TaRhP (Pnma), (001) surface, 10.7 Å film by vdW-DF2 (remark: doubtful: it includes the strain energy of another functional's geometry) → E_surf 1.4 J/m^2